At the PET-OMat-S (machine-learned potential) level, the (100) face of cobalt diphosphide (P21/c, monoclinic) (slab thickness = 10.1 Å) shows a surface energy σ of 1.00 J/m^2. According to DFT-PBE, the (010) surface of HfNbC2 (Pmmn) (6.9 Å film) has a surface energy σ of 1.50 J/m^2. At the DFT-PBE level, the (010) face of marcasite iron ditelluride (slab thickness = 6.2 Å) (remark: doubtful: it includes the strain energy of another functional's geometry) shows a surface energy σ of 0.80 J/m^2. According to MEAM (force field), the (001) face of alpha-aluminum (slab thickness = 8.1 Å) has a surface energy σ of 0.85 J/m^2. In experiments on Al (Fm-3m), the mean surface energy is 1.1 J/m² (300 K, approximate). At the PET-OMAD-S (machine-learned potential) level, the (100) face of AlMo (Cmmm, orthorhombic) (slab thickness = 9.9 Å) shows a surface energy σ of 2.39 J/m^2. At the DFT-PBEsol level, the (010) face of anduoite (ruthenium diarsenide) (slab thickness = 15.4 Å) shows a surface energy σ of 1.60 J/m^2. According to optB88-vdW, the (11-20) surface of IrNi3 (R-3m) (6.5 Å film) (remark: doubtful: it includes the strain energy of another functional's geometry) has a surface energy σ of 2.69 J/m^2. At the DFT-PBE level, the (10-10) face of epsilon-tantalum nitride (P-62m, hexagonal) (slab thickness = 16.5 Å) (remark: doubtful: it includes the strain energy of another functional's geometry) shows a surface energy σ of 2.71 J/m^2. At the DFT-PBE level, the (001) face of wolframite-type indium niobate (slab thickness = 7.8 Å) shows a surface energy σ of 1.13 J/m^2. At the WC level, the (100) face of Pb3S2Se (Imm2, orthorhombic) (slab thickness = 4.3 Å) (remark: doubtful: it includes the strain energy of another functional's geometry) shows a surface energy σ of 0.32 J/m^2. According to DFT-PBE, the (11-20) face of hexagonal molybdenum phosphide (slab thickness = 6.5 Å) has a surface energy σ of 2.30 J/m^2. According to PBEsol+D3, the (100) surface of CdHgTe2 (Pmn21) (6.9 Å film) has a surface energy σ of 0.39 J/m^2. According to DFT-PBE, the (001) face of lead(II) fluoride (P212121, orthorhombic) (slab thickness = 16.1 Å) (remark: doubtful: it includes the strain energy of another functional's geometry) has a surface energy σ of 0.28 J/m^2. At the PET-OMat-S (machine-learned potential) level, the (0001) face of tellurium-I (slab thickness = 6.0 Å) shows a surface energy σ of 0.18 J/m^2. According to PET-OMAD-S+D3(BJ) (machine-learned potential), the (100) face of Al3PSb2 (Imm2, orthorhombic) (slab thickness = 4.2 Å) has a surface energy σ of 0.83 J/m^2. At the DFT-r2SCAN level, the (010) surface of MnP-type PdSi (Pnma) (3.5 Å film) (remark: doubtful: it includes the strain energy of another functional's geometry) shows a surface energy σ of 1.43 J/m^2. At the PBE+D4 level, the (010) face of KLaC2O6 (Cm, monoclinic) (slab thickness = 5.2 Å) (remark: doubtful: it includes the strain energy of another functional's geometry) shows a surface energy σ of 0.46 J/m^2. According to DFT-r2SCAN, the (001) face of rocksalt magnesium selenide (Fm-3m, cubic) (slab thickness = 8.2 Å) has a surface energy σ of 0.42 J/m^2. At the MACE-MPA-0 (machine-learned potential) level, the (0001) face of InGaO3 (R-3, rhombohedral) (slab thickness = 9.4 Å) shows a surface energy σ of 1.16 J/m^2. At the DFT-PBE level, the (010) face of ScNbSi2 (Pmc21, orthorhombic) (slab thickness = 15.6 Å) shows a surface energy σ of 1.91 J/m^2. According to PET-OMAD-S (machine-learned potential), the (110) face of niobium phosphide (I41md, tetragonal) (slab thickness = 7.1 Å) has a surface energy σ of 2.39 J/m^2. At the SevenNet-0 (machine-learned potential) level, the (001) face of titanium monoselenide (Pnma, orthorhombic) (slab thickness = 12.3 Å) shows a surface energy σ of 0.67 J/m^2. According to PBE+rVV10L, the (111) face of alpha-iron (slab thickness = 8.9 Å) (remark: doubtful: it includes the strain energy of another functional's geometry) has a surface energy σ of 3.16 J/m^2. Measurements on Fe (Im-3m) find a mean surface energy of 1.95 J/m² (in ultra high vacuum or helium). According to DFT-r2SCAN, the (001) surface of AgCu (C2/m) (17.2 Å film) has a surface energy σ of 1.17 J/m^2.